Simulation summary

An N atom (bonded to 2 C, and to Ga of the surface) of intact adsorbed pyridine on clean (101̄0) surface of GaN (surface coverage 1.01 nm⁻²) was studied in r2SCAN ΔSCF on r2SCAN+rVV10 geometries (remark: its lab check passed, but had no case like this), where its initial-state part of the N 1s shift (relative to the substrate's own line) equals 2.63 eV.
An N atom (bonded to 2 C and Si) of intact adsorbed SiMe2(NMe2)2 on pristine Al(111) (surface coverage 0.91 nm⁻²) was studied in r2SCAN ΔSCF on r2SCAN+rVV10 geometries (remark: not checked against measurements), where its initial-state part of the N 1s shift (relative to N bonded to 2 C and Si in gaseous SiMe2(NMe2)2, after adding the adsorbate-free surface's work function) equals 1.69 eV.
Within PBEsol ΔSCF on HSE06 geometries, an N atom (bonded to 1 Ge at 1.92 Å and 3 Ga at 1.96 to 2.02 Å; bonded to the added Ge; 1.5 Å into the GaN from the interface at the Ga face (0001) of GaN) at a Ga dangling bond (backed by three N) with Ge in place of the Ga (charge +1; spin moment 1 μB; 0.9 Å into the GaN from the interface at the Ga face (0001) of GaN) in a stack of Al₂SiO₅/GaN(0001) (remark: atoms' shifts narrowly missed their lab check; one small model of the interface) is found to have an initial-state part of the N 1s shift (relative to the mean line inside the GaN without the defect) of 1.04 eV and a final-state (screening) part of the N 1s shift (relative to the mean line inside the GaN without the defect) of -0.12 eV.
An N atom (in C6H18N3Zr; bonded to 2 C and Zr; accepting an H bond from O; one of 3 alike) of the adsorbed product of the step O-H* + Zr(NMe2)4 → O-Zr(NMe2)3* + HNMe2 on hydroxylated hexagonal La2O3(0001), with 10.0 OH per nm² (coverage 0.83 per nm²) was studied in r2SCAN ΔSCF on r2SCAN+rVV10 geometries (remark: not checked against measurements; one of several forms of this termination; the surface is metastable, as it has a lower form; the product may have lower forms), where its initial-state part of the N 1s shift (relative to N bonded to 2 C and Zr in gaseous Zr(NMe2)4) equals -1.07 eV.
Within r2SCAN ΔSCF on r2SCAN+rVV10 geometries, an N atom (bonded to 2 C and Sn; N-C 1.44 Å, N-Sn 2.02 Å) of intact adsorbed Sn(NMe2)4 on clean (100) surface of TiN (surface coverage 0.86 nm⁻²) (remark: not checked against measurements; at best metastable, as a reacted form is lower) is found to have an initial-state part of the N 1s shift (relative to N bonded to 2 C and Sn in gaseous Sn(NMe2)4, after adding the adsorbate-free surface's work function) of 0.34 eV.